Relaxed structures from a DFT study of Ge on La's site next to Ge on La's site in La2O3 (P-3m1)

They can include metastable forms and reference structures, such as a clean host or a free molecule. Learned potentials proposed many of the starting structures, and made any amorphous part.

A periodic cell (Ge2La46O72, charge +2), relaxed in HSE06:
120
Lattice="0 13.5758 0 11.757 -6.7879 0 0 -6.7879 -12.2783" pbc="T T T"
O 8.368 -4.738 -11.572
O 9.86 -7.336 -11.545
O 9.889 -1.101 -11.493
O 3.955 -4.596 -11.358
O 2.005 -1.12 -11.433
O 5.842 -1.075 -11.407
O 3.776 2.162 -11.418
O 7.832 2.356 -11.415
O 1.835 5.534 -11.381
O 5.904 -7.874 -11.348
O 0.029 -4.567 -11.349
La 7.932 -8.99 -10.829
La 5.974 -5.564 -10.812
La 9.787 1.129 -10.774
La 5.852 1.167 -10.75
Ge 9.547 -5.777 -10.735
La 1.958 -5.749 -10.711
La 0.036 -2.255 -10.681
La 3.939 -2.267 -10.741
La 7.865 -2.193 -10.721
La 3.899 4.463 -10.747
La 11.569 -2.427 -10.595
La 1.762 1.036 -10.595
O 11.066 -4.923 -10.472
O 9.794 -9.915 -9.421
O 8.445 -6.39 -9.442
O 6.099 -3.46 -9.432
O 7.817 0.024 -9.331
O 5.765 3.388 -9.293
O 3.856 -6.899 -9.186
O 1.995 -3.416 -9.178
O 11.743 -0.076 -9.177
O 3.891 -0.025 -9.157
O 1.863 3.229 -9.228
O 9.55 -2.918 -9.145
O 0.305 -0.382 -9.047
La 7.797 2.371 -7.753
La 9.906 -7.858 -7.718
La 3.892 -4.58 -7.66
La 7.912 -4.395 -7.72
La 5.912 -1.059 -7.688
La 9.797 -1.068 -7.669
La 0.05 2.179 -7.658
La 3.876 2.172 -7.696
La 1.912 5.6 -7.708
La 5.703 5.636 -7.693
La 0.036 9.018 -7.679
La 1.993 -1.25 -7.605
O 7.794 4.68 -7.226
O 5.921 -5.639 -7.137
O 11.731 -2.365 -7.056
O 5.9 1.181 -7.064
O 9.744 1.268 -7.14
O 9.825 -5.569 -7.008
O 4.07 -2.342 -7.011
O 7.807 -2.185 -6.953
O 3.884 4.428 -7.046
O 1.966 7.871 -7.032
O 11.747 -9.137 -6.949
O 1.967 1.028 -6.936
O 9.808 -7.833 -5.332
O 11.73 2.175 -5.272
O 7.831 2.365 -5.344
O 1.991 5.578 -5.327
O 5.727 5.735 -5.269
O 7.831 -4.478 -5.248
O 5.914 -1.035 -5.234
O 9.824 -1.029 -5.224
O 3.898 2.212 -5.216
O 3.877 -4.544 -5.143
O 2.004 -1.287 -5.055
O 0.054 2.125 -5.141
La 7.805 4.644 -4.676
La 11.649 -9.112 -4.562
La 5.906 -5.603 -4.62
La 9.762 -5.625 -4.601
La 4.095 -2.243 -4.588
La 7.886 -2.207 -4.572
La 5.922 1.221 -4.584
La 9.748 1.215 -4.622
La 0.001 4.461 -4.611
La 3.886 4.452 -4.592
La 1.886 7.788 -4.56
La 2 1.022 -4.528
O 9.493 3.775 -3.234
O 5.941 -3.283 -3.094
O 9.812 -3.318 -3.104
O 7.935 0.164 -3.052
O 5.907 3.418 -3.123
O 0.248 6.311 -3.136
O 7.802 6.81 -3.103
O 4.031 0.004 -2.985
O 0.004 -0.267 -2.859
O 1.981 3.369 -2.949
O 3.699 6.853 -2.848
O 1.353 9.783 -2.838
O 10.488 1.529 -1.808
La 9.985 -0.968 -1.685
La 8.035 2.357 -1.685
La 7.84 -4.434 -1.569
La 1.932 5.586 -1.559
La 9.762 5.648 -1.599
La 1.866 -1.192 -1.452
La 5.898 -1.071 -1.533
La 3.945 2.226 -1.53
La 0.011 2.264 -1.506
La 5.859 5.659 -1.538
La 3.824 8.957 -1.468
Ge 0.25 9.17 -1.546
O 9.769 -5.615 -0.932
O 3.894 -2.309 -0.932
O 7.962 -2.141 -0.9
O 1.965 1.038 -0.864
O 6.021 1.231 -0.862
O 3.955 4.468 -0.873
O 5.842 7.989 -0.922
O 11.665 -2.294 -0.787
O 7.792 4.513 -0.847
O 11.695 3.941 -0.735
O 1.43 8.131 -0.709

A periodic cell (Ge2La46O72), relaxed in HSE06:
120
Lattice="0 13.5758 0 11.757 -6.7879 0 0 -6.7879 -12.2783" pbc="T T T"
O 5.921 -7.933 -11.455
O 1.887 -1.115 -11.516
O 9.759 -1.095 -11.485
O 9.898 -7.998 -11.432
O 1.992 -7.402 -11.432
O 3.487 -4.809 -11.439
O 7.825 -4.56 -11.365
O 11.751 -4.533 -11.37
O 5.88 -1.119 -11.365
O 7.952 2.2 -11.438
O 3.928 2.302 -11.386
O 0.452 -4.785 -11.327
La 7.861 -9.082 -10.751
La 5.779 -5.681 -10.752
La 9.806 -5.713 -10.762
La 7.842 -2.269 -10.766
La 1.969 1.123 -10.78
La 5.916 1.161 -10.764
La 3.909 4.626 -10.75
La 3.847 -2.279 -10.702
La 11.747 -2.202 -10.692
La 0.094 -2.292 -10.601
La 9.865 1.064 -10.612
Ge 2.102 -5.735 -10.528
O 9.972 -10.318 -9.292
O 5.659 -3.484 -9.344
O 5.963 3.373 -9.279
O 1.942 3.615 -9.333
O 4.284 -6.974 -9.211
O 7.893 -6.842 -9.205
O 9.835 -3.353 -9.236
O 1.991 -2.951 -9.178
O 0.01 -0.083 -9.245
O 3.872 -0.03 -9.244
O 7.905 0.04 -9.235
O 11.403 -0.208 -9.129
La 9.812 -7.918 -7.672
La 7.846 -4.576 -7.695
La 3.901 -4.518 -7.735
La 11.735 -4.49 -7.675
La 9.783 -1.166 -7.655
La 1.958 -1.087 -7.658
La 5.828 -1.127 -7.68
La 7.839 2.218 -7.686
La 3.92 2.284 -7.704
La 1.954 5.688 -7.722
La 5.921 5.661 -7.706
La 0.004 9.005 -7.666
O 7.743 -2.317 -7.099
O 5.865 1.131 -7.06
O 1.94 1.239 -7.073
O 3.926 4.526 -7.071
O 7.891 4.452 -7.057
O 11.745 -9.105 -7.026
O 5.866 -5.621 -7.034
O 9.823 -5.65 -7.04
O 3.931 -2.282 -6.994
O 9.79 1.143 -6.981
O 0.036 4.501 -6.986
O 1.977 7.95 -7.001
O 9.748 -7.916 -5.298
O 7.844 -4.58 -5.283
O 3.91 2.239 -5.286
O 1.954 5.711 -5.315
O 3.927 -4.524 -5.221
O 11.748 -4.529 -5.17
O 1.976 -1.057 -5.226
O 5.829 -1.092 -5.237
O 9.797 -1.138 -5.228
O 7.827 2.234 -5.216
O 11.747 2.157 -5.187
O 5.98 5.706 -5.216
La 5.884 -5.624 -4.602
La -0.001 -2.284 -4.598
La 3.889 -2.254 -4.585
La 7.815 -2.294 -4.596
La 5.842 1.149 -4.578
La 9.771 1.09 -4.571
La 0.047 4.529 -4.553
La 3.939 4.548 -4.626
La 7.864 4.492 -4.602
La 1.991 7.914 -4.585
La 9.815 -5.681 -4.529
La 1.948 1.186 -4.518
O 11.608 -7.217 -3.161
O 2.26 3.697 -3.215
O 9.46 -3.256 -3.125
O 5.84 3.372 -3.074
O 1.954 10.242 -3.073
O 5.894 -3.373 -3.049
O 7.81 -0.026 -3.003
O 3.843 0.091 -3.018
O 9.813 3.431 -3.009
O 3.904 6.739 -3.025
O 0.018 6.558 -2.945
O 8.039 6.875 -2.929
La 7.934 -4.501 -1.57
La 9.808 -1.244 -1.572
La 5.878 -1.116 -1.555
La 1.877 -1.043 -1.609
O 1.463 1.418 -1.624
La 3.811 2.288 -1.604
La 2 5.612 -1.619
La 9.853 5.636 -1.604
La 7.812 2.231 -1.527
La 5.873 5.652 -1.517
La 0 9.059 -1.514
La 3.931 9.097 -1.535
O 10.306 -5.406 -0.916
O 3.838 -2.195 -0.892
O 9.801 1.083 -0.91
O 5.786 1.181 -0.878
O 0.028 3.953 -0.933
O 7.819 4.497 -0.9
O 1.974 7.942 -0.928
O 5.902 7.942 -0.911
O 7.828 -2.267 -0.845
Ge 0.123 2.188 -0.815
O 3.955 4.467 -0.808
O 0.081 11.306 -0.792

A periodic cell (Ge2La46O72, charge -2), relaxed in HSE06:
120
Lattice="0 13.5758 0 11.757 -6.7879 0 0 -6.7879 -12.2783" pbc="T T T"
O 9.693 -1.172 -11.503
O 5.793 -7.914 -11.393
O 9.818 -7.876 -11.417
O 11.754 -4.629 -11.365
O 7.783 -4.516 -11.366
O 1.929 -1.226 -11.412
O 5.891 -1.128 -11.404
O 3.953 2.217 -11.437
O 7.799 2.297 -11.443
O 3.846 -4.614 -11.341
O 0.003 -4.51 -11.314
O 1.97 5.592 -11.317
La 7.827 -9.026 -10.747
La 11.71 -9.05 -10.693
La 5.837 -5.665 -10.714
La 9.76 -5.636 -10.71
La 3.901 -2.316 -10.726
La 7.832 -2.263 -10.745
La 11.707 -2.264 -10.668
La 1.987 1.055 -10.75
La 5.916 1.126 -10.738
La 9.778 1.105 -10.707
La 3.896 4.442 -10.7
La 1.822 -5.74 -10.55
O 11.359 -0.209 -9.545
O 9.491 -9.969 -9.306
O 9.793 -3.379 -9.271
O 2.037 2.931 -9.266
O 7.795 -6.795 -9.21
O 5.873 -3.382 -9.164
O 2.357 -3.244 -9.152
O 3.919 -0.038 -9.179
O 7.856 0.113 -9.224
O 5.847 3.423 -9.199
O 4.069 -6.764 -9.086
O 0.024 -0.215 -9.138
Ge 2.597 5.907 -7.904
La 9.816 -7.973 -7.706
La 7.895 -4.45 -7.689
La 1.965 -1.25 -7.695
La 5.898 -1.09 -7.675
La 9.965 -1.033 -7.69
La 3.851 2.246 -7.715
La 0.088 2.267 -7.668
La 7.867 2.334 -7.719
La 5.922 5.732 -7.679
La 3.954 -4.484 -7.617
Ge 11.714 2.278 -7.264
O 9.825 -5.666 -7.073
O 7.904 -2.178 -7.06
O 9.998 1.423 -7.052
O 3.785 4.669 -7.096
O 11.647 -9.377 -7.037
O 5.955 -5.583 -7.003
O 1.977 1.034 -6.981
O 5.887 1.172 -7.043
O 7.828 4.562 -6.981
O 11.644 -2.364 -6.921
O 3.989 -2.222 -6.925
O 2.703 7.22 -6.654
O 0.19 8.93 -5.36
O 9.851 -7.934 -5.253
O 7.902 -4.46 -5.266
O 1.915 -1.227 -5.263
O 9.811 -1.011 -5.255
O 3.901 2.319 -5.285
O 7.855 2.285 -5.27
O 5.884 5.676 -5.28
O 3.951 -4.436 -5.159
O 5.912 -1.074 -5.213
O 0.024 2.197 -5.217
La 9.804 -5.675 -4.618
La 5.928 -5.62 -4.581
La 11.672 -2.325 -4.603
La 7.881 -2.202 -4.609
La 1.97 1.068 -4.563
La 5.894 1.205 -4.615
La 3.975 4.534 -4.578
La 7.843 4.548 -4.586
La 0.019 -2.332 -4.542
La 3.942 -2.217 -4.546
La 9.832 1.194 -4.541
La 2.1 7.844 -4.472
O 1.93 5.536 -4.195
O 9.797 -3.334 -3.154
O 5.878 3.427 -3.202
O 5.924 -3.361 -3.05
O 7.861 0.087 -3.072
O 9.89 3.356 -3.145
O 7.857 6.803 -3.148
O 4.176 6.921 -3.063
O 0.034 -0.09 -3.042
O 3.859 0 -3.049
O 1.893 10.159 -3.04
O 11.491 0.192 -2.944
O 1.941 2.976 -2.885
La 7.852 -4.485 -1.558
La 9.801 -1.064 -1.555
La 1.926 5.573 -1.613
La 5.863 5.672 -1.563
La 9.798 5.651 -1.557
La 3.963 9.018 -1.557
La 1.919 -1.183 -1.477
La 5.85 -1.138 -1.54
La 0.04 2.215 -1.512
La 3.796 2.17 -1.487
La 7.791 2.238 -1.544
La 11.753 2.217 -1.502
O 3.907 4.486 -0.982
O 7.811 4.496 -0.98
O 1.998 7.835 -0.984
O 9.79 -5.66 -0.924
O 3.91 -2.295 -0.894
O 11.733 -2.283 -0.936
O 7.826 -2.216 -0.927
O 5.856 1.125 -0.896
O 5.934 7.918 -0.892
O 9.719 1.189 -0.818
O 11.728 4.502 -0.837
O 1.885 1.02 -0.71

A periodic cell (Ge2La46O72, charge -2), relaxed in HSE06:
120
Lattice="0 13.5758 0 11.757 -6.7879 0 0 -6.7879 -12.2783" pbc="T T T"
O 9.703 -1.154 -11.507
O 5.806 -7.918 -11.41
O 9.825 -7.884 -11.411
O 3.874 -4.572 -11.402
O 11.738 -4.587 -11.373
O 1.931 -1.221 -11.363
O 5.884 -1.092 -11.387
O 3.931 2.251 -11.374
O 7.786 2.313 -11.39
O 0.027 -4.518 -11.29
O 7.874 -4.457 -11.347
O 1.966 5.612 -11.331
La 11.715 -9.065 -10.662
La 7.825 -8.996 -10.73
La 9.788 -5.664 -10.705
La 5.87 -5.642 -10.715
La 3.911 -2.323 -10.705
La 7.81 -2.214 -10.736
La 11.713 -2.235 -10.688
La 1.959 1.068 -10.723
La 9.784 1.121 -10.684
La 5.888 1.153 -10.707
La 3.891 4.509 -10.65
La 1.909 -5.72 -10.535
O 11.322 -0.217 -9.486
O 9.486 -9.947 -9.283
O 11.754 -6.94 -9.16
O 7.834 -6.759 -9.229
O 4.256 -6.557 -9.211
O 2.339 -3.315 -9.185
O 5.943 -3.331 -9.204
O 7.915 0.083 -9.201
O 1.965 2.911 -9.207
O 9.978 -3.255 -9.073
O 3.897 -0.054 -9.143
O 5.764 3.478 -9.135
La 9.761 -7.937 -7.693
La 7.861 -4.46 -7.672
La 1.963 -1.265 -7.684
La 5.879 -1.137 -7.664
La 9.977 -1.03 -7.715
La 3.833 2.222 -7.684
La 0.106 2.314 -7.674
La 7.845 2.356 -7.706
Ge 2.074 5.608 -7.706
La 5.752 5.728 -7.665
La 3.844 -4.63 -7.612
Ge 11.674 2.305 -7.258
O 9.824 -5.634 -7.06
O 5.889 1.149 -7.05
O 11.617 -9.332 -7.035
O 5.919 -5.586 -6.97
O 7.91 -2.185 -7.043
O 1.939 1.008 -6.967
O 9.963 1.42 -7.047
O 3.587 4.59 -6.99
O 7.753 4.603 -6.992
O 3.962 -2.287 -6.945
O 0.477 4.731 -6.901
O 2.402 7.113 -6.657
O 0.141 8.972 -5.351
O 7.885 -4.459 -5.256
O 1.901 -1.246 -5.262
O 9.887 -1.074 -5.31
O 3.903 2.244 -5.257
O 0.002 2.299 -5.272
O 7.838 2.301 -5.284
O 5.797 5.667 -5.265
O 9.806 -7.914 -5.236
O 3.882 -4.508 -5.19
O 5.896 -1.11 -5.213
La 5.899 -5.615 -4.557
La 9.808 -5.637 -4.617
La 3.92 -2.265 -4.565
La 7.904 -2.199 -4.614
La 1.935 1.057 -4.558
La 5.902 1.171 -4.612
La 7.788 4.561 -4.6
La 11.737 -9.104 -4.546
La 11.742 -2.282 -4.516
La 9.808 1.173 -4.55
La 3.942 4.467 -4.54
La 2.037 7.836 -4.457
O 1.971 5.55 -4.056
O 5.876 3.41 -3.206
O 9.802 -3.32 -3.149
O 0.01 -0.019 -3.085
O 7.916 0.061 -3.148
O 9.855 3.341 -3.129
O 7.81 6.825 -3.12
O 5.877 -3.389 -3.045
O 3.839 -0.04 -3.038
O 11.481 0.186 -2.98
O 4.187 6.982 -2.983
O 1.894 10.16 -3.033
O 1.928 2.956 -2.922
La 1.947 5.602 -1.555
La 5.851 5.715 -1.554
La 9.777 5.675 -1.558
La 7.837 -4.481 -1.53
La 1.939 -1.174 -1.484
La 5.832 -1.147 -1.535
La 9.806 -1.077 -1.548
La 0.053 2.213 -1.481
La 3.823 2.175 -1.503
La 11.739 2.238 -1.506
La 7.824 2.273 -1.536
La 3.945 9.032 -1.522
O 3.913 4.498 -0.981
O 7.797 4.525 -0.972
O 9.781 -5.638 -0.907
O 3.904 -2.278 -0.863
O 11.747 -2.283 -0.924
O 7.826 -2.215 -0.927
O 5.897 1.128 -0.939
O 11.717 4.529 -0.882
O 1.97 7.855 -0.942
O 9.729 1.166 -0.821
O 5.923 7.95 -0.83
O 1.911 1.031 -0.715

A periodic cell (Ge2La46O72, charge +2), relaxed in DD-r2SCAN (22.5% exact exchange):
120
Lattice="0 13.59 0 11.7693 -6.795 0 0 -6.795 -12.2225" pbc="T T T"
O 9.869 -7.336 -11.481
O 8.38 -4.746 -11.504
O 2.003 -1.109 -11.381
O 9.894 -1.112 -11.433
O 3.782 2.167 -11.371
O 5.914 -7.886 -11.29
O 0.028 -4.564 -11.296
O 3.959 -4.594 -11.305
O 5.855 -1.082 -11.345
O 7.84 2.351 -11.35
O 1.834 5.547 -11.33
La 7.936 -9.007 -10.762
Ge 9.554 -5.784 -10.678
La 1.96 -5.745 -10.663
La 5.965 -5.58 -10.741
La 3.937 -2.262 -10.683
La 7.873 -2.21 -10.666
La 9.804 1.125 -10.712
La 5.853 1.163 -10.694
La 3.897 4.469 -10.696
La 0.037 -2.25 -10.631
La 11.584 -2.431 -10.545
La 1.764 1.046 -10.549
O 11.066 -4.933 -10.422
O 9.812 -9.951 -9.362
O 8.455 -6.398 -9.394
O 6.081 -3.456 -9.36
O 7.832 0.012 -9.267
O 5.783 3.395 -9.253
O 3.886 -6.885 -9.17
O 1.995 -3.4 -9.153
O 1.87 3.251 -9.2
O 9.56 -2.946 -9.086
O 11.744 -0.072 -9.149
O 3.889 -0.02 -9.125
O 0.294 -0.363 -8.998
La 9.916 -7.865 -7.684
La 7.921 -4.404 -7.672
La 5.922 -1.069 -7.657
La 3.88 2.179 -7.663
La 7.811 2.363 -7.724
La 1.912 5.607 -7.689
La 5.717 5.64 -7.669
La 0.029 9.035 -7.664
La 3.907 -4.576 -7.638
La 1.995 -1.242 -7.568
La 9.801 -1.069 -7.631
La 0.034 2.178 -7.637
O 7.805 4.679 -7.199
O 5.928 -5.649 -7.101
O 9.759 1.265 -7.105
O 9.83 -5.579 -6.963
O 11.745 -2.364 -7.036
O 4.069 -2.337 -6.978
O 5.903 1.177 -7.035
O 3.888 4.44 -7.03
O 1.971 7.884 -7.028
O 11.761 -9.142 -6.922
O 7.814 -2.191 -6.907
O 1.965 1.04 -6.91
O 9.815 -7.845 -5.3
O 11.746 2.181 -5.259
O 7.842 2.358 -5.312
O 1.993 5.589 -5.315
O 7.836 -4.486 -5.194
O 5.919 -1.043 -5.192
O 9.832 -1.033 -5.186
O 3.905 2.221 -5.187
O 5.738 5.734 -5.244
O 3.88 -4.544 -5.122
O 0.048 2.132 -5.117
O 2.002 -1.282 -5.023
La 7.813 4.64 -4.654
La 5.9 -5.616 -4.585
La 9.778 -5.637 -4.558
La 4.09 -2.243 -4.553
La 5.927 1.219 -4.559
La 9.774 1.22 -4.585
La 0.007 4.467 -4.591
La 3.886 4.466 -4.565
La 1.887 7.802 -4.55
La 11.661 -9.123 -4.538
La 7.895 -2.21 -4.533
La 1.997 1.035 -4.499
O 9.513 3.761 -3.224
O 5.922 -3.308 -3.052
O 9.833 -3.326 -3.073
O 5.919 3.418 -3.097
O 0.247 6.343 -3.136
O 7.812 6.797 -3.069
O 4.025 0.003 -2.969
O 7.938 0.147 -3.022
O 1.976 3.385 -2.956
O 11.765 -7.036 -2.86
O 3.727 6.854 -2.862
O 1.352 9.796 -2.829
O 10.511 1.536 -1.801
La 9.993 -0.966 -1.677
La 8.044 2.352 -1.673
La 7.848 -4.447 -1.559
La 1.934 5.608 -1.556
La 9.771 5.648 -1.591
La 1.872 -1.186 -1.46
La 5.911 -1.072 -1.526
La 3.955 2.234 -1.528
La 0.003 2.272 -1.51
La 5.871 5.66 -1.539
La 3.843 8.977 -1.481
Ge 0.253 9.182 -1.545
O 9.78 -5.628 -0.926
O 3.893 -2.306 -0.932
O 7.974 -2.149 -0.892
O 1.968 1.047 -0.872
O 6.025 1.231 -0.851
O 3.952 4.48 -0.877
O 5.848 7.991 -0.917
O 11.683 -2.285 -0.789
O 7.804 4.507 -0.841
O 11.708 3.939 -0.741
O 1.428 8.144 -0.718

A periodic cell (Ge2La46O72), relaxed in DD-r2SCAN (22.5% exact exchange):
120
Lattice="0 13.59 0 11.7693 -6.795 0 0 -6.795 -12.2225" pbc="T T T"
O 1.887 -1.116 -11.454
O 9.912 -8 -11.373
O 5.925 -7.939 -11.397
O 1.988 -7.386 -11.37
O 3.472 -4.816 -11.375
O 9.77 -1.085 -11.428
O 7.96 2.204 -11.377
O 0.465 -4.793 -11.28
O 7.83 -4.561 -11.308
O 11.762 -4.529 -11.313
O 5.881 -1.119 -11.306
O 3.932 2.306 -11.324
La 7.87 -9.086 -10.689
La 5.789 -5.687 -10.691
La 9.815 -5.709 -10.705
La 7.848 -2.268 -10.702
La 1.967 1.132 -10.716
La 5.919 1.162 -10.704
La 3.915 4.632 -10.689
La 3.85 -2.28 -10.645
La 11.758 -2.197 -10.639
La 9.878 1.073 -10.56
Ge 2.091 -5.73 -10.477
La 0.093 -2.294 -10.548
O 9.971 -10.314 -9.252
O 5.685 -3.478 -9.293
O 1.944 3.603 -9.288
O 4.28 -6.975 -9.154
O 7.886 -6.843 -9.171
O 9.838 -3.347 -9.201
O 0.015 -0.068 -9.2
O 3.876 -0.029 -9.199
O 7.908 0.036 -9.189
O 5.956 3.391 -9.234
O 1.987 -2.964 -9.124
O 11.421 -0.195 -9.079
La 7.846 -4.574 -7.665
La 3.898 -4.526 -7.7
La 5.834 -1.126 -7.652
La 3.921 2.291 -7.672
La 1.955 5.707 -7.69
La 5.925 5.668 -7.666
La 9.823 -7.922 -7.641
La 11.75 -4.491 -7.65
La 9.792 -1.161 -7.615
La 1.962 -1.082 -7.617
La 7.85 2.226 -7.649
La 0.016 9.015 -7.638
O 7.753 -2.313 -7.063
O 11.756 -9.109 -6.998
O 5.869 -5.623 -6.998
O 9.829 -5.65 -7.018
O 3.935 -2.284 -6.962
O 5.871 1.137 -7.031
O 1.941 1.243 -7.039
O 9.803 1.152 -6.951
O 0.035 4.512 -6.958
O 3.925 4.534 -7.038
O 7.9 4.462 -7.025
O 1.98 7.962 -6.951
O 9.758 -7.917 -5.269
O 7.85 -4.578 -5.251
O 3.912 2.243 -5.251
O 1.953 5.72 -5.28
O 3.931 -4.526 -5.179
O 11.758 -4.529 -5.156
O 1.979 -1.056 -5.19
O 5.834 -1.09 -5.206
O 9.807 -1.131 -5.194
O 7.835 2.242 -5.181
O 11.761 2.168 -5.156
O 5.983 5.712 -5.183
La 11.766 -9.077 -4.574
La 5.892 -5.628 -4.566
La 3.893 -2.253 -4.553
La 7.823 -2.289 -4.57
La 5.846 1.154 -4.55
La 7.874 4.505 -4.567
La 3.939 4.555 -4.601
La 9.829 -5.674 -4.502
La 9.786 1.1 -4.536
La 1.938 1.195 -4.48
La 0.043 4.53 -4.522
La 1.99 7.924 -4.543
O 11.625 -7.199 -3.153
O 2.248 3.691 -3.2
O 9.493 -3.264 -3.117
O 5.906 -3.371 -3.024
O 7.819 -0.027 -2.985
O 3.852 0.086 -2.993
O 5.844 3.383 -3.049
O 9.825 3.441 -2.996
O 3.91 6.746 -3.002
O 1.95 10.254 -3.047
O 0.017 6.589 -2.928
O 8.03 6.878 -2.916
La 7.941 -4.502 -1.562
La 9.819 -1.239 -1.565
La 5.882 -1.115 -1.551
La 1.88 -1.036 -1.601
O 1.458 1.427 -1.621
La 3.811 2.29 -1.593
La 1.999 5.62 -1.607
La 9.862 5.652 -1.595
La 7.816 2.24 -1.523
La 5.879 5.659 -1.516
La 0.002 9.073 -1.515
La 3.933 9.108 -1.528
O 10.328 -5.401 -0.912
O 3.839 -2.195 -0.883
O 9.808 1.089 -0.909
O 5.789 1.187 -0.87
O 0.031 3.949 -0.927
O 7.832 4.508 -0.897
O 1.975 7.95 -0.923
O 5.909 7.954 -0.906
O 7.841 -2.267 -0.842
Ge 0.127 2.193 -0.814
O 3.954 4.472 -0.802
O 0.079 11.328 -0.79

A periodic cell (Ge2La46O72, charge -2), relaxed in DD-r2SCAN (22.5% exact exchange):
120
Lattice="0 13.59 0 11.7693 -6.795 0 0 -6.795 -12.2225" pbc="T T T"
O 9.834 -7.878 -11.352
O 1.932 -1.214 -11.354
O 9.712 -1.164 -11.437
O 3.962 2.235 -11.374
O 7.807 2.306 -11.385
O 5.803 -7.909 -11.326
O 3.858 -4.607 -11.277
O 0.006 -4.503 -11.265
O 7.8 -4.511 -11.294
O 5.908 -1.116 -11.337
O -0.001 2.173 -11.305
O 1.981 5.618 -11.264
La 7.837 -9.028 -10.691
La 5.846 -5.656 -10.652
La 3.91 -2.305 -10.673
La 7.853 -2.251 -10.68
La 1.991 1.066 -10.696
La 5.923 1.14 -10.68
La 11.732 -9.06 -10.627
La 9.78 -5.639 -10.645
La 11.744 -2.256 -10.598
La 9.796 1.127 -10.648
La 3.897 4.465 -10.636
La 1.82 -5.729 -10.478
O 11.388 -0.187 -9.503
O 9.513 -9.987 -9.268
O 7.818 -6.801 -9.153
O 9.815 -3.37 -9.207
O 7.879 0.115 -9.162
O 2.029 2.97 -9.237
O 5.872 -3.377 -9.111
O 2.339 -3.236 -9.125
O 0.024 -0.185 -9.09
O 3.92 -0.027 -9.137
O 5.87 3.435 -9.146
O 4.063 -6.768 -9.037
Ge 2.619 5.932 -7.853
La 9.826 -7.972 -7.669
La 7.908 -4.447 -7.653
La 1.966 -1.237 -7.662
La 9.977 -1.021 -7.655
La 3.862 2.259 -7.684
La 7.881 2.341 -7.683
La 3.958 -4.478 -7.577
La 5.906 -1.085 -7.643
La 0.084 2.282 -7.638
La 5.937 5.743 -7.644
Ge 11.737 2.289 -7.218
O 3.792 4.677 -7.088
O 11.656 -9.398 -7.013
O 9.836 -5.666 -7.035
O 5.961 -5.579 -6.975
O 7.913 -2.173 -7.025
O 1.983 1.05 -6.954
O 5.894 1.181 -7.012
O 10.032 1.454 -7.02
O 11.655 -2.354 -6.887
O 3.988 -2.213 -6.895
O 7.843 4.572 -6.944
O 2.782 7.202 -6.585
O 3.908 2.336 -5.261
O 0.195 8.953 -5.33
O 9.866 -7.936 -5.218
O 7.91 -4.459 -5.229
O 1.913 -1.213 -5.235
O 5.918 -1.067 -5.184
O 9.819 -0.998 -5.222
O 0.025 2.21 -5.185
O 7.867 2.292 -5.235
O 5.895 5.687 -5.249
O 3.957 -4.422 -5.122
La 9.819 -5.672 -4.582
La 5.93 -5.619 -4.556
La 11.688 -2.314 -4.571
La 7.886 -2.195 -4.575
La 5.897 1.214 -4.582
La 3.969 4.558 -4.556
La 0.024 -2.323 -4.511
La 3.945 -2.206 -4.512
La 1.975 1.086 -4.54
La 9.847 1.205 -4.512
La 7.854 4.56 -4.55
La 2.102 7.861 -4.434
O 1.928 5.555 -4.189
O 5.885 3.435 -3.166
O 9.806 -3.335 -3.124
O 7.865 0.088 -3.051
O 9.899 3.369 -3.115
O 7.862 6.814 -3.122
O 5.932 -3.354 -3.034
O 0.037 -0.072 -3.028
O 3.875 0.021 -3.037
O 4.169 6.922 -3.048
O 1.901 10.188 -3.024
O 11.524 0.194 -2.934
O 1.952 3.021 -2.881
La 7.864 -4.483 -1.555
La 1.932 5.589 -1.607
La 5.876 5.686 -1.556
La 3.971 9.045 -1.55
La 1.927 -1.164 -1.469
La 5.863 -1.124 -1.532
La 9.816 -1.061 -1.543
La 0.041 2.23 -1.509
La 3.811 2.191 -1.48
La 7.805 2.253 -1.532
La 9.814 5.665 -1.543
La -0.001 9.029 -1.49
O 3.917 4.505 -0.967
O 7.826 4.51 -0.967
O 2.005 7.86 -0.981
O 9.804 -5.656 -0.92
O 3.919 -2.282 -0.891
O 11.749 -2.276 -0.929
O 7.838 -2.21 -0.921
O 5.868 1.139 -0.884
O 5.938 7.937 -0.89
O 9.735 1.196 -0.814
O 11.751 4.519 -0.83
O 1.894 1.042 -0.713
